DFT results

Hf9W4S (P63/mmc), neutral S interstitial, 28-atom cell, from the pure elements by DFT-PBEsol → defect formation energy -2.78 eV
H2CdO2 (P-3m1), neutral O vacancy, under +1% of biaxial strain in the (0001) plane (on the ordered crystal's own axes), 45-atom cell, from the pure elements by DFT (LDA) (remark: doubtful: it includes the strain energy of another functional's geometry) → defect formation energy 3.81 eV
InCu7O4 (C2/m), neutral O vacancy (3-fold site), 24-atom cell, from the pure elements by DFT-r2SCAN → defect formation energy 2.52 eV
Ge1 Si6 Sn1 (R3m), point defect V_Ge^0, vs. pure elements, 32 atoms/cell by DFT-r2SCAN → defect formation energy 2.72 eV
In2 P2 Sr1 (P63/mmc), point defect Li_i^0, vs. pure elements, 30 atoms/cell by DFT (LDA) (remark: doubtful: it includes the strain energy of another functional's geometry) → defect formation energy -0.21 eV
TaInSe2 (P3m1), neutral In vacancy, 36-atom cell, from the pure elements by PET-OMAD-S (machine-learned potential) → defect formation energy 0.83 eV
Mg1 O3 Zn2 (P63mc), point defect V_Zn^0 (site 1 of 2), vs. pure elements, 48 atoms/cell by DFT-PBEsol → defect formation energy 5.70 eV
ScInN2 (P3m1), neutral In vacancy, under -2% of biaxial strain in the (0001) plane, 36-atom cell, from the pure elements by PW91 (remark: doubtful: it includes the strain energy of another functional's geometry) → defect formation energy 6.01 eV
Ge3 N8 Si3 (P-6), point defect Ge_Si^0, vs. pure elements, 28 atoms/cell by DFT-PBEsol → defect formation energy 2.45 eV
NaPd3O4 (Pm-3n), neutral Pd vacancy, 32-atom cell, from the pure elements by DFT-PBE → defect formation energy 2.59 eV
Bi2 Mn1 Te4 (R-3m), point defect V_Te^0 (next to 3 Bi), vs. pure elements, 28 atoms/cell by SevenNet-l3i5 (machine-learned potential) (remark: doubtful: it includes the strain energy of another functional's geometry) → defect formation energy 0.94 eV
Al2 As1 P1 (R3m), point defect P_i^0, -1% biaxial strain in the (0001) plane (cubic {111}), 28-atom supercell, referenced to the pure elements by DFT-PBE (remark: doubtful: it includes the strain energy of another functional's geometry) → defect formation energy 3.30 eV
spinel ZnGa2O4 (Fd-3m), neutral Zn vacancy, 28-atom cell, from the pure elements by DFT (LDA) (remark: doubtful: it includes the strain energy of another functional's geometry) → defect formation energy 7.18 eV
Al1 Ga1 In2 O6 (R3), point defect Li_i^0, vs. pure elements, 40 atoms/cell by DFT (LDA) (remark: doubtful: it includes the strain energy of another functional's geometry) → defect formation energy -0.47 eV
S1 Te1 Ti1, point defect V_Ti^0 in a sheet, 36-atom simulation cell, biaxially strained in-plane by +1%, relative to the pure elements by MACE-MPA-0 (machine-learned potential) → defect formation energy 3.83 eV
Al1 B1 N2 (Pmc21), point defect V_N^0 (next to 2 Al and 2 B), vs. pure elements, 64 atoms/cell by MACE-MPA-0 (machine-learned potential) → defect formation energy 4.48 eV
Cr2 Se1 Te1 (P-3m1), point defect V_Te^0, vs. pure elements, 32 atoms/cell by PET-OMat-S (machine-learned potential) → defect formation energy 2.65 eV
Ba1 O6 Sb2 (P-31m), point defect V_Sb^0, vs. pure elements, 27 atoms/cell by r2SCAN+D3(BJ) (remark: doubtful: it includes the strain energy of another functional's geometry) → defect formation energy 13.45 eV
Hf3 S4 Se2 (P-3m1), point defect H_i^0, vs. pure elements, 36 atoms/cell by AM05 (remark: doubtful: it includes the strain energy of another functional's geometry) → defect formation energy 0.75 eV
Ge2 N4 Si1 (Pm), point defect V_N^0 (site 8 of 8), vs. pure elements, 28 atoms/cell by DFT-PBEsol → defect formation energy 2.50 eV
Al1 N5 Sc4 (R-3m), point defect O_i^0, vs. pure elements, 40 atoms/cell by DFT-PBEsol (remark: doubtful: it includes the strain energy of another functional's geometry) → defect formation energy 0.42 eV
In1 Li2 Lu1 (Fm-3m), point defect V_Lu^0, vs. pure elements, 32 atoms/cell by MACE-MPA-0 (machine-learned potential) → defect formation energy 0.28 eV
zinc-blende CdTe, point defect V_Cd^0, Cd-rich limit, 32-atom supercell by MACE-MPA-0+D3(BJ) (machine-learned potential) → defect formation energy 1.23 eV
B1 Be2 F2 O3 Rb1 (R32), point defect V_B^0, vs. pure elements, 36 atoms/cell by DFT-PBE → defect formation energy 11.38 eV
Li1 Na1 Nb2 O6 (R3), point defect Na_Li^0, vs. pure elements, 40 atoms/cell by MACE-MPA-0 (machine-learned potential) → defect formation energy 0.22 eV
H1 In1 O2 (Pmn21), point defect V_O^0 (site 2 of 2), vs. pure elements, 32 atoms/cell by DFT-r2SCAN → defect formation energy 4.47 eV
Al2AsSb (P1), neutral Al vacancy (site 5 of 6), 24-atom cell, from the pure elements by DFT-PBE → defect formation energy 2.62 eV
C1 N1 Nb1 Ta1 (Pm), point defect V_Ta^0 (site 1 of 3), vs. pure elements, 24 atoms/cell by PET-OMat-S (machine-learned potential) → defect formation energy 2.63 eV
Al1 Ga1 H6 (Imma), point defect V_H^0 (next to 2 Ga), vs. pure elements, 32 atoms/cell by PET-MAD-S 1.6+D3(BJ) (machine-learned potential) → defect formation energy 0.17 eV
Hf1 O8 Zr3 (Pmm2), point defect V_O^0 (site 2 of 6), vs. pure elements, 24 atoms/cell by SevenNet-0 (machine-learned potential) → defect formation energy 6.09 eV
demicheleite-(Cl) (BiSCl) (Pnma), neutral Cl vacancy, 24-atom cell, from the pure elements by DFT-r2SCAN (remark: doubtful: it includes the strain energy of another functional's geometry) → defect formation energy 2.81 eV
Al1 C2 In1 Ti4 (P-6m2), point defect V_In^0, vs. pure elements, 32 atoms/cell by PBE+rVV10L (remark: doubtful: it includes the strain energy of another functional's geometry) → defect formation energy 2.16 eV